Calculated properties

According to PBEsol on HSE06 geometries, Zn on Si's site next to interstitial Cu in diamond cubic Si (Fd-3m) (charge 0, spin 1/2, about Cs symmetry, nucleus: Si with 3 Si at 2.34 to 2.36 Å, 1 Zn at 2.42 Å and 1 Cu at 2.64 Å, 3.93 Å from the atom with the most spin) (remark: rough, as it's sensitive to the k-mesh; the isotropic part lacks core polarization) has a ²⁹Si Fermi contact term of 5.43 MHz and an A_dip(²⁹Si) (A∥ = A_iso + 2A_dip) of -1.08 MHz.